Simulation summary

HSE06 gives MoCo4Al5 in P4/mmm (+2.4% biaxial strain in the (001) plane) (remark: doubtful) a strain-induced change in total energy of 16.62 meV per atom.
PBEsol predicts that Mg4TiSnO8 in P-1 (-1% biaxial strain in the (001) plane) has a strain-induced change in total energy of 2.174 meV per atom and a mean in-plane stress σ_∥ (positive = tensile) of -2.632 GPa.
PET-OMat-S+D3(BJ) (machine-learned potential) gives Ag3PSe4 in Pmn21 (+1.5% biaxial strain in the (001) plane) a strain-induced change in total energy of 2.580 meV per atom and a mean in-plane stress σ_∥ (positive = tensile) of 1.163 GPa.
MACE-MPA-0 (machine-learned potential) gives In4GaN5 in I4/m (-0.8% uniaxial strain along [100]) a strain-induced change in total energy of 0.521 meV per atom and a stress along the uniaxial loading direction (positive for tension) of -1.709 GPa.